formula  symmetry  theory  result
TiK2PoS2  Cmcm  r²SCAN+rVV10  hole eff. mass (b direction) 0.33 m_0; mh* (∥ c) 0.83 m_0; a-axis hole mass mh,a 4.5 m_0
Zr2Al  I4/mcm  r2SCAN  ⟨V_Bader⟩(Zr) 20.1 Å³; ⟨V_Bader⟩(Al) 23.0 Å³
monazite-type ThSiO4  -  r2SCAN  O 2p PDOS per atom integrated over occupied states 4.9; mean energy of the filled oxygen 2p states measured from the valence band edge -2.25 eV
TlPd2Ba6Br3  C2/m  r²SCAN+rVV10  bulk resistivity times mean free path along the axis where the product is largest 198 ×10⁻¹⁶ Ω m²